SiClOC(CH3)(CHC(CH3)(O)) adsorbed on Si-terminated MnP-type RhSi(011) (axes b < a < c) by rev-vdW-DF2 (remark: this method missed its lab check) => formation energy with respect to gaseous CH₄, H₂O, SiH₄, HCl and H₂ 1.13 eV
the reaction Hf(NH2)I* + H* → Hf(NH2)* + HI* on Hf/N-terminated HfN(100) by RPBE//rev-vdW-DF2 (remark: the program warned about an electronic state; close to its periodic image, so may depend on the cell's size; freeing the products takes more than this barrier; probably too high; only an estimate, as no saddle converged; a reactant or product has no intact minimum) => barrier height from the separately adsorbed reactants 2.86 eV
polar orthorhombic (Pca21) HfO₂ with Al on 6.25% of the cation sites and compensating vacancies on 1.56% of the O sites, (111) film, +1% epitaxial strain, one Hf₃₀Al₂O₆₃ SQS supercell by r2SCAN+rVV10 (remark: not checked against measurements) => unit-cell dimension a 5.252 Å, b-axis length 5.010 Å, unit-cell edge c 5.040 Å
amorphous In-Zn mixed oxide with a molar In-to-Zn ratio of 5:1, O atom (bonded to 4 In; to 3 In without the defect; 2.70 Å from the defect) at an O vacancy (charge +2; the missing O was bonded to 4 In; nearest metals In at 2.1 Å, In at 2.2 Å, In at 2.4 Å, In at 2.8 Å and In at 3.6 Å) by HSE06 on r2SCAN geometries (remark: such values missed their lab check; a learned potential made the glass) => ¹⁷O quadrupole coupling C_Q (eQV_zz/h) 4.21 MHz